Compound; Symmetry; Case; Functional; Result
Ag7CoCr8S32Zr8; Fmm2; -; HSE06; calculated band gap 0.67 eV
Ba24CrSn7O40; I-4; -; r²SCAN; volume 19.0 Å³ per atom
V2FeSi; Ama2; (110) surface; r²SCAN; work function 4.20 eV
Mn5Si4O14; P-1; -; r2SCAN+U; bulk modulus 68 GPa
InAl3P4; P-43m; Au on Al's site; the study of a defect (r2SCAN, against HSE06's band edges); defect's formation energy in mid-gap, under the growth that favours it 1.71 eV
Ir2MgTb2; C2/c; -; r²SCAN; "density 11.37 g/cm³; energy above competing phases 27 meV/atom; states at Fermi level 0.35 per eV per atom"
AuBi2Pd8(100) slab; C2/m; -; RPBE; "adsorption energy of COOH by RPBE -0.22 eV; adsorption energy of HCOO by RPBE -0.30 eV; adsorption energy of COOH less that of HCOO by RPBE 0.07 eV"
CaIn3(110) slab; Pm-3m; -; r2SCAN+rVV10; work function 3.80 eV
LiInTeS; I212121; -; r2SCAN+rVV10; "density 4.31 g/cm³; energy above competing phases 26 meV/atom; cohesive energy 3.37 eV/atom"
Al3Zr2; Fdd2; -; r2SCAN+rVV10; "shear modulus 77 GPa; Young's modulus 190 GPa"
Ag2SnSe3; Cc; temperature: 300, doping: 19; scattering in proportion to the density of states in r2SCAN with spin-orbit coupling; "Seebeck coefficient with 10¹⁹ electrons per cm³ at 300 K, with scattering in proportion to the density of states -74 μV/K; Seebeck coefficient with 10¹⁹ holes per cm³ at 300 K, with scattering in proportion to the density of states 289 μV/K"
Hf2N4Ti3(10-12) slab; P-3m1; -; r²SCAN; work function 2.84 eV